DFT results

Calculations on the band of the antisymmetric Hf-O stretch of O bonded to three Hf and Mo (mixed with the symmetric Mo-F stretch of F bonded to Hf and Mo; the 2nd highest in wavenumber of 3 such; one mode per cell) at the reacting site after the step O-MoF5* + H2O → O-MoF4(OH)* + HF (earlier: MoF6 binds at O-H and loses F as HF) on hydroxyl-terminated monoclinic HfO2(-111) with 2.3 terminal and 2.3 bridged OH per nm² (cell covering 1.3 square nanometres) with GGA-PBEsol (remark: not checked against measurements; other bonds also changed, which the equation doesn't show; the product may have lower forms; rough, from few k-points) yield an infrared intensity (per cell, summed over both in-plane directions) of 18 km/mol. With HSE06 ΔSCF on r2SCAN+rVV10 geometries, we obtain for a Zn atom (in CH3Zn; bonded to C, and to Cl of the surface) of reacted ZnMe2 (split into CH3ClZn (with Cl from the slab, with no bond to the surface) and CH3 (on Si)) on Si(100)-(2×1), with one Cl on each dimer atom (coverage 0.85 per nm²) (remark: not checked against measurements; other products may be lower) a core-level Zn 2p3/2 binding-energy shift (relative to Zn bonded to 2 C in gaseous ZnMe2) of -0.13 eV. Calculations on B on Si's site next to N on O's site in alpha-quartz SiO2 (space group P3221) (in its lowest form at each charge) with HSE (remark: the spin is unsure; the supercell may bias an open shell's anisotropy; not checked against measurements) yield a lowest principal value of the elastic dipole (positive if it expands the crystal) (charge 0) of -2.8 eV, a middle principal value of the elastic dipole (positive if it expands the crystal) (charge 0) of -2.4 eV and a highest principal value of the elastic dipole (positive if it expands the crystal) (charge 0) of 0.3 eV. With DD-r2SCAN + one-dimensional multiphonon theory with HSE06 coupling, we obtain for Pd on Zr's site in monoclinic ZrO2 (space group P21/c) (net spin 0 μB at charge 0 and 1 μB at charge -1) (remark: from an extrapolated curve; such values missed their lab check badly, and real capture can be far faster) a direct multiphonon capture cross-section at 300 K (electron capture at charge 0) of 2.1e-23 cm².